Cd₄Ge₃SiAs₈ in P4̄ by r2SCAN+rVV10 => elastic shear modulus 32 GPa, Young's modulus (Y) 82 GPa
Cs₅SnAs₃ in Pnma by r2SCAN+rVV10 => elastic shear modulus 7.2 GPa, Young's modulus (Y) 18.9 GPa
In3HfO6 in R-3 by r²SCAN => elastic shear modulus 44 GPa, Young's modulus (Y) 121 GPa
barium tetraborate (BaB₄O₇) in Pnma by r²SCAN => elastic shear modulus 127 GPa, Young's modulus (Y) 307 GPa